DFT results

Pt$_{2}$Ta$_{2}$SiGe (No. 6) by r²SCAN+rVV10 -> formation energy per atom -0.47 eV per atom
rhombohedral sulfur by PET-OMAD-S+D3(BJ) (machine-learned potential) -> softest optical mode frequency at q = 0 (negative if unstable) 109.6 cm^-1